Computed values

H_i in a-In-Si-O (In:Si = 14:1), 152-atom supercell, sample 2, E$_F$ at the CBM, referenced to ½H$_2$ | r²SCAN (remark: a learned potential made the glass; not checked against measurements; the trap may ionise in a larger cell; includes a lasting rearrangement of the glass) | formation energy at the energetically preferred site for a hydroxyl beside a pair of trapped electrons, net charge -1 0.30 eV
Ir(chd)* → Ir(cyclo[CH$_2$CHCHCHCHCH])* + H* on Ir(100), chd: 1,3-cyclohexadiene | RPBE//rev-vdW-DF2 | activation energy from the adsorbed reactant 1.09 eV
splitting of surface-bound CCHCHCHCC into surface-bound CHCHCHC and C2 on the Si-terminated (210) face of TiSi (b shortest, a longest) | r²SCAN+rVV10//rev-vdW-DF2 (remark: not checked against measurements) | reaction energy with each species adsorbed separately 0.02 eV
β-Si$_3$N$_4$(0001) surface with 6.0 NH$_2$/nm² and 6.0 NH/nm², reaction N-H* + Ti(OMe)4 → N-Ti(OMe)3* + MeOH (first ligand exchange), periodic cell with a 1.50 nm² cross section | transition-state theory on rev-vdW-DF2//r²SCAN+rVV10 (remark: r2SCAN+rVV10 missed its lab check on barriers; the products lie above the transition state) | base-10 log of the elementary-step rate constant, in s⁻¹, from the adsorbed initial state at 100 °C 6.1 | base-10 log of the elementary-step rate constant, in s⁻¹, from the adsorbed initial state at 200 °C 7.6 | base-10 log of the elementary-step rate constant, in s⁻¹, from the adsorbed initial state at 300 °C 8.6 | base-10 log of the elementary-step rate constant, in s⁻¹, from the adsorbed initial state at 400 °C 9.3
InGaZnO4 in P2/m, Si on Ga's site next to a vacancy of In, with its cations ordered, on the In site with 6 O neighbours at a mean 2.19 Å, net spin 1 μB at charge +1 and 2 μB at charge 0, in a metastable form at charge +1 and 0 | HISS (remark: the same atoms are lower as another defect; may be a broken-symmetry spin state; one charge is never the lowest (negative U); such values missed their lab check) | classical (Franck-Condon) emission energy for radiative electron capture at charge +1 2.43 eV | E$_{abs}$ for hole photoemission to the valence band from q = +1 (vertical) 1.61 eV
gas-phase reaction SiCl$_3$OCH$_3$ + CH$_3$OH → SiCl$_2$(OCH$_3$)$_2$ + HCl | transition-state theory with Eckart tunneling on r²SCAN-D4//ωB97X-D3(BJ) (remark: the same calculation in ωB97M-V missed its lab check on rates) | log10 k at 100 °C (high-pressure limit, k in cm³ molecule⁻¹ s⁻¹) -22.9 | log10 k at 200 °C (high-pressure limit, k in cm³ molecule⁻¹ s⁻¹) -21.2 | log10 k at 300 °C (high-pressure limit, k in cm³ molecule⁻¹ s⁻¹) -20.1 | log10 k at 400 °C (high-pressure limit, k in cm³ molecule⁻¹ s⁻¹) -19.3
amorphous In2O3, O atom (bonded to 3 In; 3.32 Å from the defect) at an O vacancy with one H 3.3 Å away (charge -1; as H on metal; the missing O was bonded to 3 In; the metals nearest to the vacant site are In at 1.4 Å, In at 1.9 Å, In at 2.3 Å, In at 3.1 Å and In at 3.8 Å) | r²SCAN (remark: not checked against measurements; a learned potential made the glass; metals trap two of the electrons, and in HSE06 such forms are almost never as stable as charge +1; without the cell's charged background, about 0.2 eV higher per unit of positive charge; with the core hole its sign may differ) | initial-state O 1s core-level shift (CLS) from the mean O binding energy in the defect-free film -0.27 eV | O 1s binding energy shift in the initial-state approximation, relative to the same atom without the defect -0.04 eV
amorphous In-Ga-Zn oxide (In:Ga:Zn = 3:1:2), In atom (with a share of the trapped electrons; neighbours O at 2.10, 2.20, 2.33 and 2.42 Å; nearest metal In at 2.78 Å; 1.88 Å from the defect) at an O vacancy (charge 0; the missing O was bonded to 3 In and 1 Ga; nearest metals In at 1.9 Å, In at 2.1 Å, In at 2.3 Å, Ga at 2.9 Å and Zn at 3.3 Å) | LAK ΔSCF on r²SCAN geometries (remark: not checked against measurements; a learned potential made the glass) | ΔBE(In 3d) relative to the In mean in the defect-free film -0.27 eV